First-principles data

According to r²SCAN on HSE06 geometries, the hydrogen–hydrogen complex (H_{i}–H_{i}) in h-BN [P6_3/mmc, hexagonal] (at the measured lattice, charge +1, spin 1/2, about Cs symmetry, nucleus: B with 1 H at 1.34 Å and 3 N at 1.46 to 1.56 Å, 1.34 Å from the atom with the most spin) (remark: this charge is never the stable one; in a test radical the isotropic part was over 25% off the all-electron value) has an isotropic ¹¹B hyperfine coupling a of -6.60 MHz and an axial ¹¹B hyperfine coupling b (A∥ = a + 2b) of 11.1 MHz.